Simulation summary

crystal; space group; case; theory; remark; result
unsupported 4-cation-layer slab model of the (11-20) surface of α-Ga2O3 (corundum, R-3c); -; clean slab, indexed to a 5.0 × 5.0 × 13.4 Å bulk cell; r2SCAN+rVV10; "not checked against measurements; it may have no barrier to the lower form; only metastable"; "spacing between cation layers 1 and 2 (counted from the face with the higher vacuum level) 2.482 Å; spacing between cation layers 2 and 3 (counted from the face with the higher vacuum level) 2.508 Å; spacing between cation layers 3 and 4 (counted from the face with the higher vacuum level) 2.578 Å"
diamond cubic Si; Fd-3m; interstitial W, charge +1, spin 1/2, about C3v symmetry, nucleus: Si with 4 Si at 2.35 to 2.36 Å, 4.53 Å from the atom with the most spin, mean of 3 alike; HSE06; "sensitive to the k-mesh; the isotropic part lacks core polarization"; "principal ²⁹Si hyperfine value (smallest in size) -7.98 MHz; principal ²⁹Si hyperfine value (middle in size) -8.01 MHz; principal ²⁹Si hyperfine value (largest in size) -9.31 MHz"